DFT results

- CrVO4-type indium(III) phosphate: DFT (r2SCAN) 5s orbital population per In atom (occupied states) 0.5, indium 5s band centre (filled states only, valence band top at zero) -6.28 eV, 5p orbital population per In atom (occupied states) 0.7, indium 5p band centre (filled states only, valence band top at zero) -4.74 eV, 3p orbital population per P atom (occupied states) 1.0, phosphorus 3p band centre (filled states only, valence band top at zero) -5.16 eV
- C15H17NO4 (P2_1): r²SCAN+rVV10 2p orbital population per C atom (occupied states) 2.7, carbon 2p band centre (filled states only, valence band top at zero) -5.59 eV, 1s orbital population per H atom (occupied states) 0.7, hydrogen 1s band centre (filled states only, valence band top at zero) -5.94 eV, 2p orbital population per O atom (occupied states) 4.4, oxygen 2p band centre (filled states only, valence band top at zero) -4.59 eV